Calculated properties

Formula	Case	Functional	Remark	Result
gas-phase reaction e + C2F5CH2OH → CF3CF2CHOH + H⁺ + 2e	parent molecule: 2,2,3,3,3-pentafluoro-1-propanol	PBE0-D3(BJ)//ωB97X-D3(BJ)	-	thermochemical onset at 0 K 17.46 eV
bare anatase TiO2(101)	ordered monolayer of the phosphonic acid C10H6F17O3P (R-PO(OH)2 → RPO3H* + H*, R = 1H,1H,2H,2H-perfluorodecyl, H* on a surface anion), 3.45 molecules per nm², 2 per cell	r2SCAN+rVV10 on rev-vdW-DF2 geometries	not checked against measurements	SAM formation energy per molecule vs the unfunctionalized surface and gas-phase precursor (negative if exothermic) -3.14 eV